Calculated properties

With r²SCAN, we obtain for the Σ3 (111)[1-10] symmetric tilt grain boundary (coherent twin) in fcc Au a shortest Au-Au distance of 2.92 Å.